Simulation summary

Sc5Ni4Ga (space group P4/mmm, #123)
functional: r²SCAN
electron-phonon resistivity at 300 K: 17 μΩ-cm